Simulation summary

rev-vdW-DF2//r²SCAN+rVV10 gives the reaction N-H* + HfCl4 → N-HfCl3* + HCl at a full inhibitor layer of benzotriazole (bound by benzotriazole + NH2* → C6H4N3* + NH3; 3.4 per nm²) on amorphous Si₃N₄ with surface densities of 4.3 NH₂ and 4.3 NH per nm² (1.16 nm² surface unit cell) (remark: not checked against measurements; its edge-sharing tetrahedra may be unusually reactive; one patch of a glass that a learned potential made; the slab has a lower form) a reaction energy (from the separated reactants to the separated products) of 0.63 eV.
rev-vdW-DF2 gives the reaction Ru(CO)2* → Ru(CO)* + CO* on Ru(0001) precovered with 7.9 CO per nm² (1.02 nm² cell) (remark: this method puts whole depositions too far uphill; an adsorbed state may be short-lived) a reaction energy (each species adsorbed separately) of 0.05 eV.
optB88-vdW//rev-vdW-DF2 predicts that the reaction CHCHCH* → C2H2* + CH* on Si-terminated tetragonal MoSi2(112) (remark: not checked against measurements; the surface itself rearranges) has a reaction energy (each species adsorbed separately) of -0.18 eV.
RPBE//r²SCAN+rVV10 predicts that the reaction HfCl4 → HfCl3* + Cl* on Cu(100) (clean surface) (1.01 nm² surface unit cell) (remark: not checked against measurements) has a reaction energy (from the separated reactants to the adsorbed products) of 0.51 eV.
HSE06-D3(BJ)//r²SCAN+rVV10 gives the etch step (*Si)2(*SiF)Si• + PF5(g) → (*Si)2(*SiF)SiF + PF4(g) (the dangling bond taking F from PF5) on (2×1) Si(100) with F on every dimer atom, one each (surface unit cell of 1.18 nm²) (remark: not checked against measurements; its electronic state is in doubt) a reaction energy (from the separated reactants to the adsorbed products, before desorption) of 0.46 eV.
r²SCAN+rVV10//rev-vdW-DF2 predicts that the reaction IrCp(CO)* → Ir(Cp)* + CO* on Ir(111) (remark: this method puts whole depositions too far uphill) has a reaction energy (each species adsorbed separately) of -0.42 eV.
rev-vdW-DF2 gives the dissociation of adsorbed CH₂C(CH)CCH into adsorbed CH₂C(C)CCH and adsorbed H on the Ru/Si-terminated (110) surface of CsCl-type RuSi (remark: not checked against measurements) a reaction energy (each species adsorbed separately) of 0.64 eV.
RPBE//rev-vdW-DF2 gives the bond scission of adsorbed CH₃C(O)CC(CH₃)O that gives CH₃CCC(CH₃)O* and O* on molybdenum (110) (remark: not checked against measurements) a reaction energy (each species adsorbed separately) of -1.64 eV.
r²SCAN+rVV10//rev-vdW-DF2 gives the reaction Rh(CH3CH(CH2)CH3)(PF3)2* → Rh(CH3C(CH2)CH3)(PF3)2* + H* on Al/Rh-terminated RhAl(110) (remark: this method puts whole depositions too far uphill; a bond is so stretched that an adsorbate may be little more than its pieces) a reaction energy (each species adsorbed separately) of -0.43 eV.
r²SCAN+rVV10//rev-vdW-DF2 predicts that Al(N(CH₃)₃)* → Al* + N(CH₃)₃* on Al-terminated Al₃Ti(110) (remark: this method puts whole depositions too far uphill) has a reaction energy (each species adsorbed separately) of -0.02 eV.
rev-vdW-DF2//r²SCAN+rVV10 predicts that the reaction SiH2CH3* + H* → SiH2* + CH4(g) (elimination from an adsorbed fragment; the group's CH3 leaves with the other site's H) at the two atoms of one dimer (Ge-SiH2CH3 and Ge-H) on otherwise hydrogen-terminated Si(001) 2x1 surface (surface cell area 2.36 nm²) (remark: not checked against measurements; the path's product lies well above the lowest) has a reaction energy (to the separated products) of 1.52 eV, a reaction energy (to the adsorbed products, before desorption) of 1.42 eV and a desorption energy of the gaseous product of 0.10 eV.
r²SCAN+rVV10//rev-vdW-DF2 predicts that the loss of one N(CH₃)₂ ligand from Al(N(CH₃)₂)3Cl* to form Al(N(CH₃)₂)2Cl* + N(CH₃)₂* on the aluminum/nickel-terminated NiAl(110) facet (remark: this method puts whole depositions too far uphill) has a reaction energy (each species adsorbed separately) of -0.57 eV.
rev-vdW-DF2//r²SCAN+rVV10 gives the reaction B(CH3)3(g) → B(CH3)2* + CH3* (dissociative adsorption; B(CH3)2 goes to the C atom and CH3 to the Si atom) at an atom of a step's edge and the lower terrace's nearest (bare Si and bare C) on otherwise H-covered 4H-SiC(000-1) with bilayer steps (2.62 nm² cell) (remark: not checked against measurements) a reaction energy (from the separated reactants to the product) of -1.85 eV.
optB88-vdW//rev-vdW-DF2 gives the step with initial state CO* and final state C* + O* on Co (0001) (remark: not checked against measurements) a reaction energy (each species adsorbed separately) of 0.55 eV.
r²SCAN+rVV10 gives the reaction Hf(MeCp)2Me(OMe) → C14H19HfO* + H* (by C-H scission; Hf(MeCp)2Me(OMe) = methoxo(methyl)bis(methylcyclopentadienyl)hafnium) at a full inhibitor layer of trimethoxy(propyl)silane (bound by Si(nPr)(OMe)3 → SiC5H13O2* + CH2O* + ½ H2; 2.0 per nm²) on W(110) (clean surface) (1.48 nm² surface unit cell) (remark: not checked against measurements; a product has no bond to the surface, and might desorb; the reference layer relaxed to a lower form) a reaction energy (from the separated reactants to the adsorbed products) of -0.08 eV.
r²SCAN+rVV10//rev-vdW-DF2 gives the dissociation of adsorbed CH₃CH₂CH₂C into adsorbed CH₃CH₂CHC and H on the Al/Sc-terminated Al₃Sc(111) surface (remark: not checked against measurements) a reaction energy (each species adsorbed separately) of -0.32 eV.
optB88-vdW//r²SCAN+rVV10 predicts that the reaction Ge-H* + SnCl4 → Ge-Cl* + SnHCl3 on Ge(100)-(2×1), with one H on each dimer atom (1.28 nm² cell) (remark: not checked against measurements) has a reaction energy (from the separated reactants to the adsorbed products) of -0.55 eV, a reaction energy (from the separated reactants to the separated products) of -0.15 eV and a desorption energy of the gaseous product of 0.41 eV.
rev-vdW-DF2//r²SCAN+rVV10 gives the reaction Mo(PhEt)2 → C16H19Mo* + H* (by C-H scission, on the surface's metal atoms; Mo(PhEt)2 = bis(ethylbenzene)molybdenum) on clean (100)-oriented TiN surface (1.16 nm² surface unit cell) (remark: not checked against measurements; a structure isn't fully relaxed) a reaction energy (from the separated reactants to the adsorbed products) of 0.09 eV.
r²SCAN+rVV10//rev-vdW-DF2 predicts that loss of one Cl atom from adsorbed Si₂Cl₆ to the surface, forming SiCl₂SiCl₃* and Cl*, on Si-terminated Mo₃Si(110) (remark: not checked against measurements) has a reaction energy (each species adsorbed separately) of -1.23 eV.
rev-vdW-DF2 gives the dissociation of adsorbed CH₃C(C)CH into adsorbed CH₃CC and CH on the Si-terminated TaSi₂(101̄2) surface (remark: not checked against measurements) a reaction energy (each species adsorbed separately) of 0.33 eV.
r²SCAN+rVV10//rev-vdW-DF2 gives the reaction Ni(acac)2* → Ni(acac)* + acac* on Si-terminated NiSi2(111) (acac: acetylacetonate) (remark: this method puts whole depositions too far uphill) a reaction energy (each species adsorbed separately) of -1.32 eV.
RPBE//rev-vdW-DF2 predicts that c-[C(CHCH)CCHCHCH]* + O* → c-[C(CHC)CCHCHCH]* + OH* on Rh(211) (remark: not checked against measurements) has a reaction energy (each species adsorbed separately) of -0.28 eV.
optB88-vdW//rev-vdW-DF2 predicts that the elementary step cyclo[CH(SiI₂)CHCHCHCH]_ads → cyclo[CH(SiI)CHCHCHCH]_ads + I_ads at the Si-terminated CoSi₂(111) surface (remark: not checked against measurements) has a reaction energy (each species adsorbed separately) of -0.36 eV.
optB88-vdW//rev-vdW-DF2 gives the reaction AlH(Me-amd)* → AlH* + Me-amd* on Al/Ir-terminated IrAl(110) (Me-amd: N,N'-dimethylacetamidinate) (remark: this method puts whole depositions too far uphill; a bond is so stretched that an adsorbate may be little more than its pieces) a reaction energy (each species adsorbed separately) of 1.04 eV.
r²SCAN+rVV10//rev-vdW-DF2 gives bond scission in CHCC* giving CH* and C2* on C49-TiSi₂(021) terminated by Si atoms (lattice constants a < c < b) (remark: not checked against measurements) a reaction energy (each species adsorbed separately) of 0.05 eV.
r²SCAN on r²SCAN+rVV10 geometries gives the reaction Si-O + HF → Si-F + H-O of one molecule with one Si-O bond in PSG with a cation fraction P/(P + Si) of 1/9 (model Si₃₂P₄O₇₄) (lowest-lying among such bonds considered) (remark: the same calculation in r2SCAN+rVV10 missed its lab check on reaction energies; the glass is a bond-switching model) a reaction energy (from the free gas and the empty glass, negative if favourable) of -0.83 eV.
rev-vdW-DF2 predicts that the reaction Ta(NH3)I5* → Ta(NH3)I4* + I* on N-terminated ε-TaN(10-11) (remark: this method puts whole depositions too far uphill) has a reaction energy (each species adsorbed separately) of -3.50 eV.
optB88-vdW//rev-vdW-DF2 gives SiFCH₃* → CH₃* + SiF* on Ni/Si-terminated NiSi(111) (remark: not checked against measurements) a reaction energy (each species adsorbed separately) of -0.61 eV.
ωB97M-V//r²SCAN+rVV10 predicts that the etch step HBr(g) → Br (on 2 Zn) + H (on 1 O) (HBr splitting its H-Br bond, starting over In and O) on pristine amorphous InGaZnO₄ surface (surface unit cell of 1.16 nm²) (remark: not checked against measurements; one patch of a glass that a learned potential made) has a reaction energy (from the separated reactants to the product) of -2.86 eV.
ωB97M-V//r²SCAN+rVV10 gives the reaction OH* + PhCOOH → C7H5O2* + H2O (PhCOOH = benzoic acid) on amorphous SiO₂ film surface with an areal OH density of 4.1/nm² (1.45 nm² surface unit cell) (remark: not checked against measurements; one patch of a glass that a learned potential made; the slab has a lower form) a reaction energy (from the separated reactants to the adsorbed products) of -0.89 eV, a reaction energy (from the separated reactants to the separated products) of -0.26 eV and a desorption energy of the gaseous product of 0.63 eV.
rev-vdW-DF2 on r²SCAN+rVV10 geometries gives the reaction Si-N + HF → Si-F + H-N of one molecule with one Si-N bond in Si-rich hydrogenated amorphous silicon nitride (a-SiN:H, 13 at.% H, Si₅₂N₅₆H₁₆ supercell) (at one 1.79 Å bond picked for a low product, with the attacked Si bonded to 3 N and 1 Si, and the leaving N to 3 Si at angles of 111° and 128° to the bond) (remark: the same calculation in r2SCAN+rVV10 missed its lab check on reaction energies; the glass is a bond-switching model) a reaction energy (from the free gas and the empty glass, negative if favourable) of -1.53 eV.
optB88-vdW//rev-vdW-DF2 gives the reaction Ti(Cp)* + H* → Ti* + CpH* on Si-terminated TiSi(210) (axes b < c < a) (remark: this method puts whole depositions too far uphill) a reaction energy (each species adsorbed separately) of 2.19 eV.